DFT results

crystal	system	method	remark	perpendicular kinetic energy of the ejecting fragment, t = 328.33 fs [eV]
amorphous HfO2 with 6.7 OH per nm², then modified (added HCl: 0.8 per nm²)	recoil ejection of HfCl from the surface, HfCl given 20.41 eV along the outward surface normal as one unit, bound by 6 Hf-O bonds, Hf 3.26 Å beneath the top atom, 1.19 nm² cell, T = 0 K, one MD run, leaving fragment counted as the kicked atoms and any ligands that stayed on them, without those that detached	r²SCAN molecular dynamics	may be off, as the trajectory didn't conserve energy well; a learned potential made the glass	1.10